Computed values

1. tetrataenite (FeNi), (1 0 1) surface plane, sites: 2: RPA, on RPBE's structures ΔE_ads of CO at the RPA level -0.86 eV
2. (0 0 1)-oriented tetragonal CaP2Ru2 surface (space group I4/mmm): RPA, on RPBE's structures ΔE_ads of CO at the RPA level -0.43 eV
3. Zr4AlSnC2 (space group P-6m2), (0001) surface: RPA, on RPBE's structures ΔE_ads of CO at the RPA level -2.54 eV
4. (0 0 1)-oriented cubic MoTi surface (space group Pm-3m), sites: 2: RPA, on RPBE's structures ΔE_ads of CO at the RPA level -2.75 eV
5. (0 1 1)-oriented orthorhombic GePt surface, sites: 1: RPA, on RPBE's structures ΔE_ads of CO at the RPA level -0.35 eV
6. Hf2InN (space group P63/mmc), (0001) surface, sites: 2: RPA, on RPBE's structures ΔE_ads of CO at the RPA level -2.16 eV
7. (0001)-oriented rhombohedral C3Hf2Nb2 surface (space group R-3m), sites: 2: RPA, on RPBE's structures ΔE_ads of CO at the RPA level -2.28 eV
8. (1 1 0)-oriented half-Heusler RhSbTi surface (space group F-43m), sites: 1: the study of adsorption in the RPA (on RPBE's orbitals and r2SCAN's structures) ΔE_ads of CO at the RPA level -1.47 eV
9. (0 0 1)-oriented tetragonal C4Ta3Zr surface (space group I4/mmm), sites: 1: RPA, on RPBE's structures ΔE_ads of CO at the RPA level -0.62 eV
10. (0 0 1)-oriented orthorhombic MgNi2Si2 surface (space group Cmcm): RPA, on RPBE's structures ΔE_ads of CO at the RPA level -0.29 eV
11. Ti10Si3As3 (space group P-62m), (10-10) surface: RPA, on RPBE's structures ΔE_ads of CO at the RPA level -1.91 eV
12. (0001)-oriented hexagonal OsRu surface (space group P-6m2): RPA, on RPBE's structures ΔE_ads of CO at the RPA level -1.63 eV
13. (0 1 0)-oriented orthorhombic InNi2Tm2 surface (space group Cmmm): RPA, on RPBE's structures ΔE_ads of CO at the RPA level -1.73 eV
14. (0001)-oriented hexagonal Rh6Sb4Y surface (space group P-6m2): RPA, on RPBE's structures ΔE_ads of CO at the RPA level -2.02 eV
15. TaPd6Cu5 (space group Pmmm), (001) surface, sites: 2: RPA, on RPBE's structures ΔE_ads of CO at the RPA level -0.74 eV
16. (0 0 1)-oriented monoclinic B4Ni5Y2 surface (space group C2/m): RPA, on RPBE's structures ΔE_ads of CO at the RPA level -1.76 eV
17. (10-14)-oriented rhombohedral HfN2Y surface (space group R-3m): RPA, on RPBE's structures ΔE_ads of CO at the RPA level -0.36 eV